First-principles data

an O vacancy with added F near the interface of orthorhombic HfO2(100) on amorphous SiO2, 0.7 Å into the orthorhombic HfO2 from interface 1 by HSE06 (remark: one site in one model; a lower state of another sort isn't counted; not checked against measurements) → binding energy (positive if bound) relative to interstitial F 4.6 Å into the orthorhombic HfO2 (Fermi level at the VBM of orthorhombic HfO2) 3.22 eV, binding energy (positive if bound) relative to interstitial F 4.6 Å into the orthorhombic HfO2 (Fermi level at mid-gap of orthorhombic HfO2) 3.22 eV